{"compound": "amorphous InGaZnO4 of low density (4.75 g/cm³)", "system": "O atom (bonded to 2 In and 2 Zn; 3.54 Å from the defect) at interstitial H (charge -1; as H on metal; nearest metals Ga at 1.6 Å, In at 2.9 Å, Zn at 2.9 Å, In at 3.1 Å and Zn at 3.1 Å)", "method": "r2SCAN", "remark": "such values missed their lab check; a learned potential made the glass; the structure isn't a minimum in HSE06; usually not the lowest form at this charge; includes a lasting rearrangement of the glass", "quadrupole coupling C_Q of ¹⁷O [MHz]": 2.68, "field-gradient asymmetry η": 0.68}